{"compound": "BaZrO3 with the perovskite structure", "system": "(001) film at -2% biaxial strain, space group I4/mcm, pseudocubic axes a ≤ b", "method": "PBEsol on r2SCAN+rVV10 geometries", "remark": "not checked against measurements", "a-axis Born effective charge averaged over the Ba atoms [e]": 2.70, "avg. Ba Born effective charge (BEC, bb component) [e]": 2.70, "mean barium Born dynamical charge along c [e]": 2.82, "a-axis Born effective charge averaged over the Zr atoms [e]": 6.19, "avg. Zr Born effective charge (BEC, bb component) [e]": 6.19, "mean zirconium Born dynamical charge along c [e]": 5.90}
{"compound": "perovskite cell of 4 SrTiO3 units with 3 of its strontium atoms replaced by barium", "system": "lowest arrangement found, (001) film at -2% biaxial strain, space group P4mm, pseudocubic axes a ≤ b", "method": "PBEsol on r2SCAN+rVV10 geometries", "remark": "not checked against measurements; for one orientation of the dopants", "a-axis Born effective charge averaged over the Ba atoms [e]": 2.76, "avg. Ba Born effective charge (BEC, bb component) [e]": 2.76, "mean barium Born dynamical charge along c [e]": 2.86, "a-axis Born effective charge averaged over the Sr atoms [e]": 2.57, "avg. Sr Born effective charge (BEC, bb component) [e]": 2.57, "mean strontium Born dynamical charge along c [e]": 2.68}